DFT results

Q: What does r2SCAN on r2SCAN+rVV10 geometries give for a surface Ge atom (bonded to 3 Ge, and to N of the adsorbate; 0.7 Å below the adsorbate-free surface's top heavy atom) beside intact adsorbed aniline on clean Ge(100)-p(2×2) with buckled dimers (surface concentration Γ = 0.78 nm⁻²)?
A: The Bader charge of Ge (ground state) is 0.22 e and the Bader charge of Ge (with the core hole, counting its charge) is 0.01 e.